1. Au2PRbSe4(001) slab [I222], 13.1-Å-thick slab: r2SCAN E_surf 0.15 J m-2
2. hafnium zirconium carbide HfZr4C4 [I4/m], (001) facet, 9.3-Å-thick slab: PBEsol E_surf 1.84 J m-2
3. La2Mn2O3Se2(100) slab [I4/mmm], 4.0-Å-thick slab: SevenNet-l3i5 (machine-learned potential) (remark: not the ground state) E_surf 0.56 J m-2
4. CSc2Se(11-20) slab [R3m], 5.6-Å-thick slab: TPSS (remark: doubtful: it includes the strain energy of another functional's geometry) E_surf 0.75 J m-2
5. Pt-Cu compound Pt7Cu4 [P-1], (010) facet, 13.8-Å-thick slab: MEAM (force field) E_surf 1.93 J m-2
6. Zr-Ag compound ZrAg2 [I4/mmm], (100) facet, 7.0-Å-thick slab: HSE06 (remark: doubtful: it includes the strain energy of another functional's geometry) E_surf 1.66 J m-2
7. barium hafnium phosphide BaHfP2 [R-3m], (11-20) facet, 3.9-Å-thick slab: r2SCAN E_surf 0.60 J m-2
8. Fe-Co-Ni compound Fe2Co3Ni4 [C2/m], (001) facet, 10.5-Å-thick slab: PBEsol E_surf 2.81 J m-2
9. magnesium rhodium germanide MgRh4Ge6 [I-42m], (001) facet, 9.0-Å-thick slab: r2SCAN+SOC (remark: doubtful: it includes the strain energy of another functional's geometry) E_surf 1.37 J m-2
10. La6C2N [C2/m], (010) surface, 5.5 Å film: vdW-DF-C09 (remark: doubtful: it includes the strain energy of another functional's geometry) E_surf 1.24 J m-2
11. Ru2Ni2Cu [I4/mmm], (110) surface, 7.4 Å film: r2SCAN E_surf 2.67 J m-2
12. MgAgCl3 [P21/m], (001) surface, 17.7 Å film: HSE06 (remark: doubtful: it includes the strain energy of another functional's geometry) E_surf 0.03 J m-2